Simulation summary

- MoP (No. 187), Pd diffusion via vacancies, on the Mo sublattice, in a pair with one Mo vacancy: RPBE on r2SCAN geometries (remark: the same calculation in r2SCAN missed its lab check; a structure wasn't relaxed in its final electronic state; an upper bound) E_a for diffusion at constant c_v 3.53 eV
- AuAl2 (No. 225), Zn diffusion via vacancies, on the Al sublattice, in a pair with one Al vacancy: optB86b-vdW on r2SCAN geometries (remark: the same calculation in r2SCAN missed its lab check) E_a for diffusion at constant c_v 0.91 eV
- Ru2Al3 (No. 139), Ta diffusion via vacancies, on the Al sublattice, in a pair with one Al vacancy: PBEsol on r2SCAN geometries (remark: the same calculation in r2SCAN missed its lab check; a lower, disordered structure isn't counted) E_a for diffusion at constant c_v 1.34 eV
- Ni2Al3 (No. 164), Hf diffusion via vacancies, on the Al sublattice, in a pair with one Al vacancy: DFT-r2SCAN (remark: this method missed its lab check; an upper bound) E_a for diffusion at constant c_v 0.59 eV
- Pd2Si (No. 189), Ru diffusion via vacancies, on the Pd sublattice, in a pair with one Pd vacancy: PBEsol on r2SCAN geometries (remark: the same calculation in r2SCAN missed its lab check) E_a for diffusion at constant c_v 1.40 eV
- NiAl (No. 221), Cd diffusion via vacancies, on the Al sublattice, in a pair with one Al vacancy: PBEsol on r2SCAN geometries (remark: the same calculation in r2SCAN missed its lab check; an upper bound) E_a for diffusion at constant c_v 1.89 eV
- Ti2CN (I41/amd), La migration by the vacancy mechanism, an ordered alloy, on Ti's site, paired with a vacancy of Ti: optB86b-vdW on r2SCAN geometries (remark: the same calculation in r2SCAN missed its lab check) E_a for diffusion at constant c_v 3.79 eV
- Ni2Si (Pnma), Ir migration by the vacancy mechanism, on Ni's site, paired with a vacancy of Ni, axes b < a < c: DFT-r2SCAN (remark: this method missed its lab check) E_a for diffusion at constant c_v 1.27 eV
- Mo3Si (No. 223), Ir diffusion via vacancies, on the Mo sublattice, in a pair with one Mo vacancy: optB86b-vdW on r2SCAN geometries (remark: the same calculation in r2SCAN missed its lab check; an upper bound) E_a for diffusion at constant c_v 1.99 eV
- ZrB2 (No. 191), Hf diffusion via vacancies, on the Zr sublattice, in a pair with one Zr vacancy: RPBE on r2SCAN geometries (remark: the same calculation in r2SCAN missed its lab check; may not be converged with the cell's size) E_a for diffusion at constant c_v 5.97 eV
- Ti3SiC2 (No. 194), Zn diffusion via vacancies, on the Si sublattice, in a pair with one Si vacancy: optB86b-vdW on r2SCAN geometries (remark: the same calculation in r2SCAN missed its lab check) E_a for diffusion at constant c_v 0.83 eV
- RuTi (No. 221), La diffusion via vacancies, starting from an La_Ru–V_Ru pair, whose minimum-energy arrangement puts La on the Ti sublattice: optB86b-vdW on r2SCAN geometries (remark: the same calculation in r2SCAN missed its lab check; a structure wasn't relaxed in its final electronic state; may not be converged with the cell's size; an upper bound) E_a for diffusion at constant c_v 3.12 eV
- V2AlC (No. 194), K diffusion via vacancies, on the Al sublattice, in a pair with one Al vacancy: DFT-r2SCAN (remark: this method missed its lab check) E_a for diffusion at constant c_v 0.29 eV
- Ti2N (P42/mnm), Nb migration by the vacancy mechanism, on Ti's site, paired with a vacancy of Ti: DFT-r2SCAN (remark: this method missed its lab check) E_a for diffusion at constant c_v 2.70 eV
- IrSi (No. 62), Cd diffusion via vacancies, Si sublattice, paired with V_Si, lattice parameters b < a < c: RPBE on r2SCAN geometries (remark: the same calculation in r2SCAN missed its lab check; an upper bound) E_a for diffusion at constant c_v 0.87 eV
- NbSi2 (No. 180), K diffusion via vacancies, on the Si sublattice, in a pair with one Si vacancy: DFT-r2SCAN (remark: this method missed its lab check) E_a for diffusion at constant c_v 0.09 eV
- Ti5Si3 (No. 193), La diffusion via vacancies, on the Ti sublattice, in a pair with one Ti vacancy: PBEsol on r2SCAN geometries (remark: the same calculation in r2SCAN missed its lab check; an upper bound) E_a for diffusion at constant c_v 2.44 eV
- Mo3Al (No. 223), Na diffusion via vacancies, on the Mo sublattice, in a pair with one Mo vacancy: PBEsol on r2SCAN geometries (remark: the same calculation in r2SCAN missed its lab check; an upper bound) E_a for diffusion at constant c_v 2.51 eV
- IrAl (No. 221), Fe diffusion via vacancies, on the Al sublattice, in a pair with one Al vacancy: DFT-r2SCAN (remark: this method missed its lab check; the ideal crystal is unstable in this method) E_a for diffusion at constant c_v 2.83 eV
- TiSi2 (No. 63), Co diffusion via vacancies, substituting for Ti, with an Ti vacancy partner, cell setting a < c < b: optB86b-vdW on r2SCAN geometries (remark: the same calculation in r2SCAN missed its lab check; an upper bound; a lower path may be missing) E_a for diffusion at constant c_v 3.70 eV
- TiB2 (P6/mmm), Be migration by the vacancy mechanism, on Ti's site, paired with a vacancy of Ti: optB86b-vdW on r2SCAN geometries (remark: the same calculation in r2SCAN missed its lab check; may not be converged with the cell's size) E_a for diffusion at constant c_v 4.73 eV